DFT-r2SCAN predicts that ordered C-for-Ga substitution (1 per 8 Ga sites) in GaAs (gallium monoarsenide) [F-43m] (Ga7CAs8 (F-43m), uncharged cell, stretched in the [111] direction with all other strains free to relax) (remark: the structure may change to another form before the highest stress; run without spin, though a magnetic state lies lower at the highest stress) has a true tensile stress (at 22.5% tensile strain) of 9.86 GPa.
RPBE predicts that Si (elemental silicon) [Fd-3m] (under [100] uniaxial tensile stress) has a true tensile stress (at 30% tensile strain) of 25.0 GPa.
DFT-PBEsol predicts that AlN [P63mc] (wurtzite structure, under a constant hydrostatic pressure of 8 GPa, in tension along [2-1-10], other stresses relaxed, stress and strain counted from the hydrostatic state) has a true tensile stress (at 1% tensile strain) of 3.13 GPa, a true tensile stress (at 2.5% tensile strain) of 7.50 GPa, a true tensile stress (at 5% tensile strain) of 14.0 GPa, a true tensile stress (at 7.5% tensile strain) of 19.5 GPa, a true tensile stress (at 10% tensile strain) of 24.0 GPa and a true tensile stress (at 12.5% tensile strain) of 26.4 GPa.